Computed values

DFT-r2SCAN gives a Ga atom (bonded to 6 O; 3.30 Å from the defect) at interstitial H (charge -1; as H on metal; nearest metals Ga at 1.6 Å, Ga at 1.6 Å, Ga at 2.5 Å, Ga at 3.1 Å and Ga at 3.3 Å) in amorphous In-Ga-Zn oxide (In:Ga:Zn = 1:4:1) (remark: such values missed their lab check; a learned potential made the glass; usually not the lowest form at this charge; includes a lasting rearrangement of the glass) a ⁷¹Ga quadrupole coupling constant (C_Q) of -12.3 MHz and an electric-field-gradient (EFG) asymmetry η of 0.86. HSE06 on r2SCAN geometries predicts that a Ga atom (with a share of the trapped electrons; neighbours O at 1.92, 1.94, 2.00 and 2.04 Å; nearest metal Ga at 2.49 Å; 3.25 Å from the defect) at interstitial H (charge -1; as a hydroxyl; nearest metals Ga at 2.4 Å, In at 2.6 Å, Ga at 2.7 Å, Ga at 2.8 Å and Ga at 3.1 Å) in In-Ga-O in the amorphous phase (In:Ga at. ratio 1:2) (remark: such values missed their lab check; a learned potential made the glass; metals trap two of the electrons, and in HSE06 such forms are almost never as stable as charge +1; includes a lasting rearrangement of the glass) has a ⁷¹Ga quadrupole coupling constant (C_Q) of -14.1 MHz and an electric-field-gradient (EFG) asymmetry η of 0.24. HSE06 on r2SCAN geometries gives a Ga atom (bonded to 6 O; to 5 O without the defect; 3.88 Å from the defect) at interstitial H (charge -1; as H on metal; nearest metals Ga at 1.6 Å, In at 2.1 Å, Ga at 3.0 Å, Ga at 3.0 Å and Ga at 3.3 Å) in In-Ga-O in the amorphous phase (In:Ga at. ratio 1:5) (remark: such values missed their lab check; a learned potential made the glass; usually not the lowest form at this charge; the sign means little, as η is near 1) a ⁷¹Ga quadrupole coupling constant (C_Q) of -4.4 MHz. DFT-r2SCAN predicts that a Ga atom (bonded to 4 O; 3.86 Å from the defect) at interstitial H (charge -1; as H on metal; nearest metals Ga at 1.6 Å, Ga at 2.3 Å, Ga at 2.6 Å, Ga at 3.0 Å and Ga at 3.2 Å) in Ga-Zn-O in the amorphous phase (Ga:Zn at. ratio 5:1) (remark: such values missed their lab check; a learned potential made the glass; usually not the lowest form at this charge) has a ⁷¹Ga quadrupole coupling constant (C_Q) of 15.2 MHz and an electric-field-gradient (EFG) asymmetry η of 0.53. DFT-r2SCAN gives a Ga atom (with a share of the trapped electrons; neighbours O at 1.90, 1.92 and 1.98 Å; nearest metal In at 2.69 Å; 2.34 Å from the defect) at interstitial H (charge -1; as a hydroxyl; nearest metals Ga at 2.3 Å, In at 2.5 Å, Ga at 2.5 Å, In at 2.6 Å and In at 2.9 Å) in amorphous InGaZnO_x (In/Ga/Zn molar ratio 3/2/1) (remark: such values missed their lab check; a learned potential made the glass; metals trap two of the electrons, and in HSE06 such forms are almost never as stable as charge +1; includes a lasting rearrangement of the glass; the sign means little, as η is near 1) a ⁷¹Ga quadrupole coupling constant (C_Q) of 23.1 MHz and an electric-field-gradient (EFG) asymmetry η of 0.92. LAK on r2SCAN geometries gives a Ga atom (bonded to 4 O at 1.80 to 1.88 Å) (the lower in coupling of 2 such) in Ga-Zn-O in the amorphous phase (Ga:Zn at. ratio 1:1) (defect-free, quenched sample 6) (remark: such values missed their lab check; a learned potential made the glass) a ⁷¹Ga quadrupole coupling constant (C_Q) of -14.6 MHz. LAK on r2SCAN geometries predicts that a Ga atom (bonded to 4 O; 3.13 Å from the defect) at an O vacancy holding one H (charge +1; as H on metal; the missing O was bonded to 1 In, 2 Ga and 1 Zn; nearest metals Ga at 1.8 Å, Zn at 2.2 Å, In at 2.4 Å, Ga at 3.1 Å and Zn at 3.5 Å) in amorphous InGaZnO_x (In/Ga/Zn molar ratio 2/3/1) (remark: such values missed their lab check; a learned potential made the glass; includes a lasting rearrangement of the glass) has a ⁷¹Ga quadrupole coupling constant (C_Q) of -23.8 MHz. LAK on r2SCAN geometries predicts that a Ga atom (neighbours O at 1.86, 1.89, 1.93, 2.00 and 2.01 Å; nearest metal Ga at 2.76 Å; 3.6 Å from the defect) at an O vacancy (charge +2; the missing O was bonded to 3 Ga; nearest metals Ga at 1.6 Å, Ga at 2.0 Å, Ga at 2.1 Å, Ga at 3.6 Å and Ga at 3.6 Å) in non-crystalline Ga2O3 (remark: such values missed their lab check; a learned potential made the glass; includes a lasting rearrangement of the glass) has a ⁷¹Ga quadrupole coupling constant (C_Q) of 10.1 MHz and an electric-field-gradient (EFG) asymmetry η of 0.45. r2SCAN with semicore states gives a Ga atom (bonded to 4 O at 1.78 to 1.91 Å) in amorphous Ga-Zn oxide (Ga:Zn = 2:1) (defect-free, quenched sample 7) (remark: such values missed their lab check; a learned potential made the glass) a ⁷¹Ga quadrupole coupling constant (C_Q) of 22.0 MHz. DFT-r2SCAN predicts that a Ga atom (bonded to 4 O; 3.82 Å from the defect) at an O vacancy (charge 0; the missing O was bonded to 1 Ga and 3 Zn; nearest metals Zn at 1.4 Å, Ga at 1.7 Å, Zn at 2.5 Å, Zn at 2.7 Å and Zn at 2.8 Å) in Ga-Zn-O in the amorphous phase (Ga:Zn at. ratio 1:2) (remark: such values missed their lab check; a learned potential made the glass) has a ⁷¹Ga quadrupole coupling constant (C_Q) of 20.0 MHz and an electric-field-gradient (EFG) asymmetry η of 0.72. LAK on r2SCAN geometries gives a Ga atom (bonded to 4 O; 3.28 Å from the defect) at an O vacancy holding one H (charge -1; as H on metal; the missing O was bonded to 1 In, 1 Ga and 1 Zn; nearest metals Ga at 1.5 Å, Zn at 1.7 Å, In at 2.3 Å, Zn at 3.0 Å and Zn at 3.3 Å) in amorphous InGaZnO4 of low density (5.24 g/cm³) (remark: such values missed their lab check; a learned potential made the glass; it may ionize in a larger cell; metals trap two of the electrons, and in HSE06 such forms are almost never as stable as charge +1; the sign means little, as η is near 1) a ⁷¹Ga quadrupole coupling constant (C_Q) of 10.4 MHz.